Calculated properties

Ca6AsNSb2 (space group No. 225) | PBEsol (remark: doubtful: the cell and its end members may not have kept one structure) | energy of mixing from Ca3NSb and Ca3AsSb in the Pm-3m structure: -11.35 meV/atom